First-principles data

r2SCAN meta-GGA predicts that a Zn atom (bonded to 4 O at 1.88 to 2.13 Å) in amorphous InGaZnO4 of low density (5.53 g/cm³) (defect-free, quenched sample 2) (remark: such values missed their lab check; a learned potential made the glass) has a C_Q(⁶⁷Zn) of 29.4 MHz and an electric field gradient asymmetry parameter of 0.03. HSE06 on r²SCAN geometries gives a Zn atom (bonded to 6 O; to 4 O without the defect; 3.93 Å from the defect) at an O vacancy holding one H (charge -1; as H on metal; the missing O was bonded to 1 In and 2 Ga; nearest metals Ga at 1.5 Å, Ga at 1.7 Å, In at 2.7 Å, Zn at 3.1 Å and In at 3.5 Å) in amorphous In-Ga-Zn-O (In:Ga:Zn = 1:3:2) (remark: such values missed their lab check; a learned potential made the glass; metals trap two of the electrons, and in HSE06 such forms are almost never as stable as charge +1) a C_Q(⁶⁷Zn) of -20.6 MHz. HSE06 on r²SCAN geometries gives a Zn atom (bonded to 4 O; 3.00 Å from the defect) at an O vacancy (charge +2; the missing O was bonded to 3 Ga; nearest metals Ga at 2.4 Å, Ga at 2.5 Å, Ga at 2.6 Å, Ga at 2.8 Å and Zn at 3.0 Å) in a-GaZnO (Ga:Zn = 2:1) (remark: such values missed their lab check; a learned potential made the glass; includes a lasting rearrangement of the glass) a C_Q(⁶⁷Zn) of -19.2 MHz. r2SCAN meta-GGA gives a Zn atom (bonded to 4 O; to 5 O without the defect; 2.74 Å from the defect) at an O vacancy (charge +2; the missing O was bonded to 2 In, 1 Ga and 1 Zn; nearest metals Ga at 2.3 Å, In at 2.3 Å, In at 2.5 Å, Zn at 2.7 Å and In at 3.6 Å) in amorphous In-Ga-Zn-O (In:Ga:Zn = 4:1:1) (remark: such values missed their lab check; a learned potential made the glass; includes a lasting rearrangement of the glass) a C_Q(⁶⁷Zn) of 26.5 MHz and an electric field gradient asymmetry parameter of 0.61. LAK on r²SCAN geometries gives a Zn atom (with a share of the trapped electrons; neighbours O at 2.02, 2.03 and 2.22 Å; nearest metal Zn at 2.36 Å; 3.41 Å from the defect) at interstitial H (charge -1; as a hydroxyl; nearest metals Zn at 2.5 Å, Zn at 2.5 Å, Zn at 2.6 Å, Zn at 2.8 Å and Zn at 3.0 Å) in amorphous In-Ga-Zn-O (In:Ga:Zn = 1:3:6) (remark: such values missed their lab check; a learned potential made the glass; it may ionize in a larger cell; metals trap two of the electrons, and in HSE06 such forms are almost never as stable as charge +1) a C_Q(⁶⁷Zn) of -24.5 MHz and an electric field gradient asymmetry parameter of 0.71. r2SCAN meta-GGA predicts that a Zn atom (bonded to 4 O; to 5 O without the defect; 2.49 Å from the defect) at an O vacancy holding one H (charge +1; as H on metal; the missing O was bonded to 1 Ga and 3 Zn; nearest metals Ga at 1.7 Å, Zn at 1.9 Å, Zn at 2.5 Å, Zn at 2.6 Å and Zn at 3.2 Å) in amorphous In-Ga-Zn oxide (In:Ga:Zn = 1:1:4) (remark: such values missed their lab check; a learned potential made the glass; includes a lasting rearrangement of the glass) has a C_Q(⁶⁷Zn) of 24.3 MHz and an electric field gradient asymmetry parameter of 0.33. HSE06 on r²SCAN geometries predicts that a Zn atom (bonded to 5 O at 1.98 to 2.26 Å) in amorphous In-Ga-Zn oxide (In:Ga:Zn = 2:1:1) (defect-free, quenched sample 4) (remark: such values missed their lab check; a learned potential made the glass) has a C_Q(⁶⁷Zn) of -14.1 MHz. r2SCAN meta-GGA gives a Zn atom (bonded to 4 O at 1.92 to 2.02 Å) in amorphous In-Ga-Zn-O (In:Ga:Zn = 1:1:2) (defect-free, quenched sample 4) (remark: such values missed their lab check; a learned potential made the glass) a C_Q(⁶⁷Zn) of 22.5 MHz and an electric field gradient asymmetry parameter of 0.33.